Within r2SCAN, HgAgO (space group P4/mmm, #123) is found to have a frequency of the lowest Γ-point optical mode (negative values denote imaginary frequencies) of -38.33 cm^-1.

Ti2CaBaO6 (space group P4/mmm, #123) was studied in PBEsol, where its frequency of the lowest Γ-point optical mode (negative values denote imaginary frequencies) equals -132.7 cm^-1, its ε∞ (isotropic average) equals 6.543, its orientationally averaged refractive index in the long-wavelength limit equals 2.558 and its refractive index difference ne − no equals 0.008.

LuScO3 (space group R3m) was studied in PBEsol, where its frequency of the lowest Γ-point optical mode (negative values denote imaginary frequencies) equals 120.8 cm^-1.

hcp copper (space group P63/mmc, #194) ((0001) plane strained biaxially by -0.8%) was studied in GFN1-xTB (tight binding), where its frequency of the lowest Γ-point optical mode (negative values denote imaginary frequencies) equals 63.56 cm^-1.